Simulation summary

Crystal  Symmetry  Method  Remark  Result
monoclinic CuFe(PO₄)₂  P2₁/m, monoclinic  DFT-HSE06  -  theoretical least direct gap 1.25 eV
orthorhombic K₄H₃Cl  Cmmm, orthorhombic  DFT-HSE06  -  theoretical least direct gap 4.75 eV; theoretical band gap with spin-orbit coupling 4.75 eV
monoclinic Ba₂AlF₇  C2/c, monoclinic  DFT-HSE06  -  theoretical least direct gap 8.83 eV; theoretical band gap with spin-orbit coupling 8.82 eV
MgTi4(PO4)6  R-3  DFT-HSE06  -  theoretical least direct gap 4.35 eV; theoretical band gap with spin-orbit coupling 4.35 eV
monoclinic C₆H₈CuN₁₀O₂  P2₁/c, monoclinic  DFT-HSE06  -  theoretical least direct gap 4.12 eV
KNdGeS4  P21  DFT-HSE06  4f levels left out  theoretical least direct gap 3.47 eV
monoclinic C₁₀H₁₈N₂O₇  Pc, monoclinic  r²SCAN+rVV10  -  theoretical least direct gap 5.35 eV
orthorhombic C₄H₁₁ClSi  Pna2₁, orthorhombic  r²SCAN+rVV10  -  theoretical least direct gap 5.79 eV